Simulation summary

formula  case  functional  remark  result
silanol-terminated SiO₂(101) in the α-cristobalite structure, α_OH = 4.9 OH/nm² (single silanols only)  reaction O-Co(iPr-amd)* + NH3 → O-Co(NH2)* + HiPr-amd (co-reactant's ligand exchange; following O-H* + Co(iPr-amd)2 → O-Co(iPr-amd)* + HiPr-amd; the grafted Co is bonded to one O and one OH of the surface; iPr-amd = N,N'-diisopropylacetamidinato), in-plane supercell area 1.63 nm²  transition-state theory on ωB97M-V//r²SCAN+rVV10  r2SCAN+rVV10 missed its lab check on barriers; a barrierless path may exist; the products lie above the transition state; the reference surface isn't in its lowest form; the reference surface relaxed to a lower form  lg(k/s⁻¹), adsorbed state → TS, at 400 °C 7.6
β-Si3N4(0001) with 6.0 NH2 and 6.0 NH per nm²  reaction N-H* + N-Ta(NH2)4* → (N)2Ta(NH2)3* + NH3 (condensation; following N-H* + TaCl5 → N-TaCl4* + HCl and then N-TaCl4* + NH3 → N-TaCl3(NH2)* + HCl and then N-TaCl3(NH2)* + NH3 → N-TaCl2(NH2)2* + HCl and then N-TaCl2(NH2)2* + NH3 → N-TaCl(NH2)3* + HCl and then N-TaCl(NH2)3* + NH3 → N-Ta(NH2)4* + HCl; the grafted Ta is bonded to one NH of the surface), 1.50 nm² cell  transition-state theory on r²SCAN+rVV10  not checked against measurements; may be largely strain  log₁₀ k at 100 °C (barrier crossing, k in s⁻¹) -2.9; log₁₀ k at 200 °C (barrier crossing, k in s⁻¹) 0.0; log₁₀ k at 300 °C (barrier crossing, k in s⁻¹) 1.9; log₁₀ k at 400 °C (barrier crossing, k in s⁻¹) 3.2
Cl-Ge(100) surface (2×1, 1 Cl on each dimer atom)  etch step (*Ge)2(*GeCl)GeCl + HF(g) → (*Ge)2GeClF + *GeHCl (HF breaking the Ge-Ge dimer bond), A_cell = 1.28 nm²  transition-state theory on HSE06-D3(BJ)//r²SCAN+rVV10  r2SCAN+rVV10 missed its lab check on barriers  log₁₀[k(25 °C)/s⁻¹] for reaction from the adsorbed complex -14.0; log₁₀[k(250 °C)/s⁻¹] for reaction from the adsorbed complex -2.6
Si(100)-(2×1) fully terminated by H–Si–Si–OH dimers, all oriented the same way along the row  reaction O-H* + O-SiH2(NEt2)* → (O)2SiH2* + HNEt2 (later ligand exchange; following O-H* + SiH2(NEt2)2 → O-SiH2(NEt2)* + HNEt2; the grafted Si is bonded to one O of the surface), A_cell = 1.18 nm²  transition-state theory on HSE06-D3(BJ)//r²SCAN+rVV10 with a CCSD(T) cluster correction  r2SCAN+rVV10 missed its lab check on barriers; may be largely strain  log₁₀ k at 100 °C (barrier crossing, k in s⁻¹) 0.4; log₁₀ k at 200 °C (barrier crossing, k in s⁻¹) 3.0; log₁₀ k at 300 °C (barrier crossing, k in s⁻¹) 4.6; log₁₀ k at 400 °C (barrier crossing, k in s⁻¹) 5.8
chlorinated α-Al₂O₃(0001) (5.1 nm⁻² terminal Cl, 5.1 nm⁻² μ-OH)  reaction O-H* + Ti(OiPr)4 → O-Ti(OiPr)3* + iPrOH (first ligand exchange), in-plane supercell area 1.37 nm²  transition-state theory on HSE06-D3(BJ)//r²SCAN+rVV10  r2SCAN+rVV10 missed its lab check on barriers; a higher saddle may lie on the way; a lower path may exist; the saddle covers only a later part of the step  log10 k (s⁻¹) for barrier crossing starting from an intermediate, 100 °C -33.8; log10 k (s⁻¹) for barrier crossing starting from an intermediate, 200 °C -23.8; log10 k (s⁻¹) for barrier crossing starting from an intermediate, 300 °C -17.3; log10 k (s⁻¹) for barrier crossing starting from an intermediate, 400 °C -12.7